Simulation summary

| formula | space group | system | observed | theory | result |
|---|---|---|---|---|---|
| InNi2Sm2 (010) surface | Cmmm | - | - | r2SCAN | adsorption energy of whole CH4 in r2SCAN -0.11 eV |
| CoIr5Ni2 (112) surface | P-4m2 | slab: large | - | r2SCAN | adsorption energy of N by r2SCAN -0.53 eV; adsorption energy of O by r2SCAN 0.26 eV; adsorption energy of N less that of O by r2SCAN -0.80 eV |
| As2BaCo8Mn3Sn3 | P4/mmm | - | - | r2SCAN | bulk modulus 105 GPa |
| vanadium trioxide | P2/c | - | V2O3 (phase not stated): ordered moment = 1.2 μB (for V, antiferromagnetic phase) | r2SCAN | largest atomic moment 1.45 μB; magnetisation 0.00 T; lead of parallel spins over the best other order -34 meV per magnetic atom |